First-principles data

MgGe₃S₂Se₂ (space group R3̄m, rhombohedral)
functional: SevenNet-l3i5 (machine-learned potential)
atomic volume: 21.1 Å³ per atom

CrRu2 (space group C2/m)
functional: PET-OMat-S (machine-learned potential)
atomic volume: 13.1 Å³ per atom

ZrTi₂MoN₄ (space group R3m, rhombohedral)
functional: PET-MAD-S 1.6 (machine-learned potential)
atomic volume: 10.3 Å³ per atom

Mo₂SnS₂Se₄ (space group P3m1, trigonal)
functional: r²SCAN+rVV10
atomic volume: 21.9 Å³ per atom

Pb2CGe (space group R3m), +0.75% uniaxial strain along [0001]
functional: PET-OMat-S (machine-learned potential)
atomic volume: 26.2 Å³ per atom

Ga₂B₂As₃Sb (space group P3m1, trigonal), +2% isotropic strain within the (101̄0) plane
functional: HSE06
atomic volume: 19.7 Å³ per atom

Ni₈PdAuSn₂ (space group P1̄, triclinic)
functional: SOGGA
atomic volume: 12.6 Å³ per atom

GaAl4AsSb4 (space group R3m)
functional: PET-OMAD-S (machine-learned potential)
atomic volume: 27.9 Å³ per atom